crystal & case & functional & remark & common logarithm of the forward reaction rate coefficient (per second, from the adsorbed state) at 250 °C \\
\hline
bare Si0.5Ge0.5(100), with buckled dimers (p(2×2)) & reaction PH2(tBu) → PH2* + tBu* (PH2(tBu) = (tert-butyl)phosphine), 1.22 nm² cell, gas at 10 Pa & transition-state theory on optB88-vdW//r²SCAN+rVV10 & r2SCAN+rVV10 missed its lab check on sticking probabilities; a lower path may exist; one random arrangement of the alloy; with estimated vibrations & -10.9 \\